{"compound": "InGaZnO4", "space_group": "P2/m", "system": "In monovacancy adjacent to a H interstitial defect (V_In–H_i), Ga and Zn ordered in rows, charge -1, spin 1/2, on the In site with 6 O at a mean 2.19 Å, about Cs symmetry, nucleus: H with 1 O at 0.97 Å, part of the defect, 3.57 Å from the atom with the most spin", "method": "PBEsol on HSE06 geometries", "A_iso(¹H) [MHz]": -0.02, "axial component b of the ¹H hyperfine tensor (with A∥ = a + 2b) [MHz]": 1.10, "site spin magnetisation (Voronoi-cell integration) [electrons]": -0.001}
{"compound": "α-quartz SiO2", "system": "substitutional Se on the O site (Se_O), total magnetic moment 1 μB for q = -1 and 0 μB for q = -2, metastable configuration at q = -1", "method": "DD-r²SCAN", "remark": "one charge is never the lowest (negative U); such values missed their lab check", "full width at half maximum of the emission band at 0 K for electron capture at charge -1 [eV]": 0.56, "free-to-bound emission linewidth at 0 K (hole capture in charge state -2) [eV]": 0.55}